According to r²SCAN, Pd substituting for Al at the (211) twin boundary in θ-CuAl2 (substituting for Al 0.7 Å from the boundary plane, one solute atom per 0.74 nm²) (remark: not checked against measurements) has a segregation energy relative to a substitutional site in bulk CuAl2 (negative = favorable segregation) of -0.68 eV.